DFT results

compound  symmetry  case  functional  true shear stress (at 1.4% shear strain) [GPa]  true shear stress (at 3.5% shear strain) [GPa]  true shear stress (at 7% shear strain) [GPa]  true shear stress (at 10.5% shear strain) [GPa]  true shear stress (at 14% shear strain) [GPa]  true shear stress (at 17.5% shear strain) [GPa]
silicon  No. 227  ordered alloy formed by replacing 1 out of every 8 Si atoms with C, charge-neutral Si₇C cell with P4̄3m symmetry, sheared on the (111) plane in the [112̄] direction, remaining stresses relaxed to zero  r²SCAN  1.01  2.42  4.47  6.07  7.11  7.75